beta-trisilicon tetranitride, neutral N vacancy (V_N) (site 1 of 2), 28-atom supercell, Si-rich conditions | GGA-PBEsol | E_f 3.63 eV
trigonal Ga₃NAs₂ (space group P3m1, #156) | PET-MAD-S 1.6 (machine-learned potential) | V/N 18.8 Å³ per atom
trigonal CdZn₃Mg₂SSe₅ (space group P3m1, #156) | PBE+D3(BJ) (remark: doubtful: it includes the strain energy of another functional's geometry) | formation energy -0.81 eV atom⁻¹
cubic PbCa₃F₈ (space group Pm-3m, #221), S substitutional on F (S_F), 1 out of 16 | PBEsol+D3(BJ) | net spin magnetic moment per cell 1 μ_B | maximum local spin moment 0.448 μ_B